DFT results

Si, H interstitial next to a substitutional Ag dopant, charge +1, spin 1/2, about C1 symmetry, nucleus: Si with 4 Si at 2.36 to 2.37 Å, 3.76 Å from the atom with the most spin
functional: r2SCAN on HSE06 geometries
remark: the isotropic part lacks core polarization
isotropic hyperfine interaction with the ²⁹Si nucleus: -21.4 MHz
axial spin-dipolar term b of the ²⁹Si A-tensor (A∥ = a_iso + 2b): -4.51 MHz

interstitial H in a-InGaZnO4 at a reduced density of 5.24 g/cm³, hydroxyl form, q = -1, O bound to Zn/In at 1.99/2.19 Å, next-closest O to H 2.37 Å away
functional: DFT (r2SCAN)
remark: a learned potential made the glass; this method's wavenumbers just missed their lab check
harmonic ν(O-H): 3708 cm-1
O–H bond length: 0.968 Å
q_Bader(H): 0.58 e

one In-for-Si substitution 6.1 Å deep in CoSi2(111) with Si termination
functional: RPBE on rescaled rev-vdW-DF2 geometries
remark: the same calculation in rev-vdW-DF2 missed its lab check on pure metals; the thin clean slab is slightly more stable with its upper planes slid
E_form(In_Si) with respect to InH3(g) − 3/2 H2(g) and solid Si: 0.34 eV

gaseous SiH3(CH2SiMe3), name: (trimethylsilylmethyl)silane
functional: ωB97M-V without VV10//ωB97X-D3(BJ)
remark: not checked against measurements
mean static electronic polarizability ⟨α⟩: 15.5 Å³

surface step SiO(ads) → O(ads) + Si(ads) on TaSi2(10-12) with Si termination
functional: r2SCAN+rVV10//rev-vdW-DF2
remark: the same calculation in rev-vdW-DF2 missed its lab check
activation energy (E_a) relative to the adsorbed reactant state: 0.47 eV
energy of the activated complex relative to the reactant in the gas phase: -2.52 eV

amorphous HfO2 with 6.7 OH/nm², reaction O-H* + MoO2Cl2 → O-MoO2Cl* + HCl at a full inhibitor layer of acetylacetone (enol) (bound by Hacac + OH* → C5H7O2* + H2O; 3.3 per nm²), less one molecule per cell,, 1.19 nm² periodic slab model
functional: r2SCAN+rVV10
remark: not checked against measurements; one patch of a glass that a learned potential made
reaction energy to the fully separated products, referenced to the separated reactants: -0.34 eV

a-Ga-Zn-O (cation ratio Ga:Zn = 2:1), Ga atom (bonded to 4 O; 3.41 Å from the defect) at an O vacancy (charge 0; the missing O was bonded to 1 Ga and 2 Zn; nearest metals Zn at 1.3 Å, Ga at 1.8 Å, Zn at 2.8 Å, Ga at 3.0 Å and Zn at 3.1 Å)
functional: LAK on r2SCAN geometries
remark: such values missed their lab check; a learned potential made the glass; includes a lasting rearrangement of the glass
⁷¹Ga quadrupolar coupling constant C_Q: -14.1 MHz

(001)-oriented polar orthorhombic ZrO2 (space group Pca2_1) between short-circuited tantalum-terminated TaC(111) electrodes, monodomain film of 8 cation layers, rocksalt TaC electrodes strained to the film lattice, sharp interfaces, P relative to cubic fluorite
functional: RPBE on r2SCAN+rVV10 geometries
remark: not checked against measurements
out-of-plane E-field in the film (negative if depolarizing): 3.2 MV/cm

gas-phase dissociation ZnEt(OSiMe3) → ZnEt + OSiMe3
functional: B2GP-PLYP-D3(BJ)//ωB97X-D3(BJ)
remark: not checked against measurements
bond dissociation energy D_0: 4.64 eV

bare Mo(110) versus AlN(0001), with NH2 on three in four of the top Al atoms and NH3 on the rest, initial uptake of MoCl5 after the inhibitor bis(dimethylamino)dimethylsilane (100 Pa; a layer with a one-molecule gap in each cell wherever it stays), precursor at 10 Pa
functional: transition-state theory on optB88-vdW//r2SCAN+rVV10 (no better than guessing on published processes)
remark: r2SCAN+rVV10 missed its lab check on sticking probabilities; first steps on ideal surfaces, not a film's selectivity; this approach missed its lab check on selectivity; uptake on AlN may be too low; uptake on Mo(110) is rough
orders of magnitude by which uptake on Mo(110) is faster than on AlN at 250 °C: 2.9
orders of magnitude by which uptake on Mo(110) is faster than on AlN at 400 °C: 3.4
orders of magnitude by which uptake on Mo(110) is faster than on AlN at 550 °C: 3.6

zvyagintsevite (PbPd3)
functional: r2SCAN + Boltzmann transport with electron-phonon scattering
remark: this method missed its lab check
electron-phonon resistivity ρ_e-ph at T = 295 K: 28.1 μΩ-cm
EMFP at 295 K (ρλ product / phonon-limited resistivity): 21.9 nm

thiophene adsorbed on hydroxylated α-Al2O3(0001), with 15.3 bridging OH per nm², molecularly adsorbed at 0.73 per nm²
functional: rev-vdW-DF2//r2SCAN+rVV10
remark: not checked against measurements
adsorption energy (negative if bound): -0.43 eV

TiN(111), with a full layer of O in the places of the next N, and H on one O in three, bis(ethylcyclopentadienyl)ruthenium adsorbed on a full inhibitor layer of trimethoxy(propyl)silane (bound by Si(nPr)(OMe)3 + H* → SiC5H13O2* + CH4O; 1.8 per nm²), 1.62 nm² cell
functional: transition-state theory on rev-vdW-DF2//r2SCAN+rVV10
remark: not checked against measurements; with estimated vibrations
Arrhenius activation energy E_a,des for desorption of the intact molecule, T = 250 °C: 0.58 eV
log10 k_des (k_des in s⁻¹) for desorption of the intact molecule at 150 °C: 11.3
log10 k_des (k_des in s⁻¹) for desorption of the intact molecule at 250 °C: 12.7

Mn substituting for Cu at the (211) twin boundary in θ-CuAl2, solute coverage 2.71 atoms/nm²
functional: DFT (r2SCAN)
remark: may include another fault beside the boundary; the functionals differ on the solute's moment
local magnetic moment on the Mn solute: 2.68 Bohr magnetons

clean Ru(0001), reaction [C2F3O2]* + Hf(NMe2)4 → NMe2* + [C2F3O2]Hf(NMe2)3* (Hf(NMe2)4 = tetrakis(dimethylamido)hafnium) at a full inhibitor layer of CF3COOH (bound by CF3COOH → C2O2F3* + ½ H2; 6.3 per nm²), less one molecule per cell,, supercell area 1.57 nm², p_gas = 10 Pa
functional: transition-state theory on r2SCAN+rVV10
remark: not checked against measurements; from a constrained structure, not a true saddle; the adsorbed precursor is ionized, so this holds only at about one per cell; with estimated vibrations
log10 of the forward prefactor in s⁻¹ at 250 °C, with the adsorbed state as the initial state: 8.6
log10 of the rate constant from the adsorbed state in s⁻¹ at 250 °C: -2.9

alpha-quartz SiO2, As on the Si site
functional: r2SCAN with HSE06 band edges
remark: a charge may not be stable; such peaks were too low in GaN; this method missed its lab check on levels
emission maximum assuming radiative hole capture by a center of charge 0: 1.75 eV

the gas-phase reaction Ru(C2H5)Cp(CO) + Si(OH)3(Si(OH)3) → Ru(Si(OH)3)2(C2H5)Cp(CO), second reactant: a molecular model of an oxygen vacancy, which is an Si-Si bond; surface modeled: silica
functional: r2SCAN-D4//ωB97X-D3(BJ)
remark: not checked against measurements
enthalpy of activation at 298 K (singlet pathway, from separated reactants): 52.2 kJ mol⁻¹

isolated system of one neutral phosphorus atom and one neutral gallium atom, ΔE = E_pair − ΣE_atom, lowest electronic state identified
functional: scalar-relativistic MP2
remark: not checked against measurements
energy relative to the separated atoms at R = 0.2 Å: 8831.4 eV
energy relative to the separated atoms at R = 0.25 Å: 5522.1 eV
energy relative to the separated atoms at R = 0.3 Å: 3591.7 eV
energy relative to the separated atoms at R = 0.35 Å: 2414.8 eV
energy relative to the separated atoms at R = 0.4 Å: 1687.6 eV
energy relative to the separated atoms at R = 0.45 Å: 1223.5 eV

bond scission in SiH2* yielding SiH* + H* on Si-terminated HfSi(210) (axes chosen so that b < c < a)
functional: optB88-vdW//rev-vdW-DF2
remark: not checked against measurements
reaction energy with each species adsorbed separately: 0.31 eV

sinoite (Si2N2O), vacant N site, spin magnetic moments of 0 and 1 μB in charge states -1 and -2, respectively
functional: DFT (r2SCAN)
remark: this method missed its lab check
(-/2-) charge transition level above the VBM: 5.37 eV
(-/2-) charge transition level below the CBM: 0.26 eV

TS structure for the gas-phase reaction between MoCl5 and Si(OH)(OSiH3)3 forming Mo(OSi(OSiH3)3)Cl4 with loss of HCl, doublet path; second reactant: a molecular model of a lone silanol; surface modeled: silica
functional: ωB97X-D3(BJ)
forming H–Cl bond length: 1.48 Å
Mayer bond order of the developing hydrogen–chlorine bond: 0.59

short-circuited capacitor of tetragonal P4mm BaTiO3(001) with Rh-terminated RhAl(001) electrodes, 16 cation planes thick, ending in TiO2 below and BaO above, CsCl-type RhAl strained to fit the film, abrupt single-domain model, polarized toward the top interface, at the interface that the polarization points away from
functional: r2SCAN+rVV10
remark: not checked against measurements; the electrode is strained by up to 5.7%
density of atomic contacts across the interface between film-side O and electrode-side Rh: 12.7 per nm²
minimum d(O–Rh) across the interface (film O, electrode Rh): 2.08 Å
mean separation of film O and electrode Rh atoms in contact across the interface: 2.08 Å
density of atomic contacts across the interface between film-side Ti and electrode-side Rh: 25.4 per nm²
minimum d(Ti–Rh) across the interface (film Ti, electrode Rh): 2.95 Å
mean separation of film Ti and electrode Rh atoms in contact across the interface: 2.95 Å

gaseous MnO3, name: manganese trioxide
functional: ωB97M-V//ωB97X-D3(BJ)
remark: not checked against measurements; the double hybrid and the other functionals disagree; spin-contaminated
vertical electron detachment energy of the anion: 3.88 eV

SiH4 on mixed F/NH-terminated β-Si3N4(0001), 6.0 F and 6.0 NH per nm², molecularly adsorbed at 0.67 per nm²
functional: RPA@PBEsol//r2SCAN+rVV10
remark: not checked against measurements
adsorption energy (negative if bound): -0.16 eV

(110)-oriented Rh2Si surface in Pnma, outer planes as cut: Rh/Rh/Rh/Rh at depths of 0.0/0.4/0.6/1.0 Å, axes: 5.5 × 3.9 × 7.4 Å
functional: RPBE//rev-vdW-DF2
remark: not checked against measurements
γ_surf (at mid-range chemical potentials): 2.1 J/m^2

clean Cu(111), ordered monolayer of the thiol C6H5F9S (R-SH → RS* + ½ H2, R = 1H,1H,2H,2H-perfluorohexyl), coverage 3.64 molecules nm⁻², 2 per surface cell
functional: BEEF-vdW on rev-vdW-DF2 geometries
remark: this kind of calculation missed its lab check; without the metal adatoms that real thiolates bind; such changes were mostly too negative
work-function modification Δϕ due to the coating: 0.44 eV

polar orthorhombic Hf0.5Zr0.5O2 (space group 29) with cation-site Sc at 6.25% and compensating O vacancies on 1.56% of the O sublattice, (111) film, equibiaxial strain +2%, one SQS realization (Hf15Zr15Sc2O63), lowest unconstrained path found for polarization switching in 32 f.u.
functional: r2SCAN+rVV10
remark: not checked against measurements; the path passes a structure below both polar states
ΔE_sw (switching barrier): 24.3 meV per formula unit

surface reaction NH2* → NH* + H* on the Ni-terminated δ-Ni2Si(100) surface (axes b < a < c)
functional: harmonic transition-state theory on rev-vdW-DF2
remark: this method missed its lab check on barriers
log10 of the forward rate coefficient in s⁻¹ at 200 °C: -1.6
log10 of the forward rate coefficient in s⁻¹ at 300 °C: 1.0
log10 of the forward rate coefficient in s⁻¹ at 400 °C: 2.8
log10 of the reverse reaction rate per site in s⁻¹ at unit coverages and 300 °C: 5.1

Ir3Hf5 in P63/mcm, structure optimized with r2SCAN
functional: r2SCAN + spin-orbit coupling
Sharvin conductance per unit area through the (0001) plane: 0.401 ×10¹⁵ S/m²
Sharvin conductance per unit area through the (10-10) plane: 0.212 ×10¹⁵ S/m²
Sharvin conductance per unit area through the (11-20) plane: 0.213 ×10¹⁵ S/m²
Sharvin conductance per unit area through the (10-11) plane: 0.354 ×10¹⁵ S/m²

amorphous Ta2O5 with 4.7 OH/nm², band of the O-H stretch of OH bonded to two Ta (the higher in wavenumber of 2 such; one mode per cell), slab model with a cell area of 1.3 nm²
functional: DFT (PBEsol)
remark: not checked against measurements; one small patch, and a learned potential made the glass; rough, from few k-points
IR band intensity per simulation cell (sum over both field directions parallel to the surface): 27 km/mol

Si DB (back bonds: 2 Ge, 1 O) near the HfO2/SiO2/Si0.75Ge0.25(001) interface (Si0.75Ge0.25 pseudomorphic to Si), 0.4 Å into the Si0.75Ge0.25 from interface 4, the lower (001) face of Si0.75Ge0.25 against SiO2, total charge 0, reaction: Si• + NH3 → Si-NH2 + H
functional: hybrid DFT (HSE06)
remark: one path at one site in one model; the bonds that change differ from those named; the end was held apart, and is no minimum; the released atom ends up bonded, not free; a doubtful saddle; no saddle lies above both ends; not checked against measurements
backward barrier: 0.00 eV

the reaction CCHCHCCHCHCHCO* → CHCHCHCCHCHC* + CO* on Rh(211)
functional: rev-vdW-DF2
remark: this method missed its lab check
activation energy (E_a) relative to the adsorbed reactant state: 0.33 eV